BeAl2Te4 (I-4) / HSE / calculated band gap: 2.4 eV
Ni2Zn2Ge (P-3m1) / MACE-MPA-0 (machine-learned potential) / shear modulus (Hill average): 51.17 GPa / Young's modulus (Hill average): 134.4 GPa / elastic constant C11: 190.4 GPa / elastic constant C12: 101.1 GPa / elastic constant C13: 71.14 GPa / elastic constant C33: 211.1 GPa
Zr2TaSb (P4/mmm) / GGA-PBEsol / density of states within about 0.4 eV of the Fermi level: 0.650 states/eV per atom
ordered Cd0.5Hg0.5Se0.25Te0.75 (P3m1), 4:4 superlattice / GGA-PBEsol / energy of formation: -0.3 eV/atom
ScCoB2 (Amm2) / MACE-MPA-0 (machine-learned potential) / elastic Debye temperature: 564.1 K
KNbO3 (Amm2) / mBJ / mean electron mass: 0.66 m_e
V3Mo3Si2 (R-3), 2:2 superlattice / r²SCAN+SOC / density of states within about 0.4 eV of the Fermi level: 0.470 states/eV per atom
AgAu (Pbcm), 2 + 2 superlattice / r²SCAN / bulk modulus: 125 GPa
BaSrFeRuO6 (F-43m), 1:1 superlattice / r²SCAN (remark: not the ground state; doubtful: two programs disagree under PBEsol) / largest spin moment on one atom: 3.995 μB
AgGaSeS (P-4m2), 2:2 superlattice / GGA-PBEsol / shear modulus (Hill average): 19.95 GPa / Young's modulus (Hill average): 54.34 GPa / elastic constant C11: 97.90 GPa / elastic constant C12: 36.62 GPa / elastic constant C13: 58.01 GPa / elastic constant C33: 93.49 GPa
WIr2Ga (P4/mmm) / HSE / density of states within about 0.4 eV of the Fermi level: 0.245 states/eV per atom
GeHfO3 (R3m) / SevenNet-l3i5 (machine-learned potential) / volume: 15 Å³/atom